Simulation summary

1. gaseous ScEt3, name: triethylscandium: ωB97M-V//ωB97X-D3(BJ) C(2p) character of the hole left by vertical ionisation 69 %, Sc(3d) character of the hole left by vertical ionisation 14 %, H(1s) character of the hole left by vertical ionisation 8 %, C(2s) character of the hole left by vertical ionisation 4 %, r_rms (ionized orbital, vertical ionization) 2.1 Å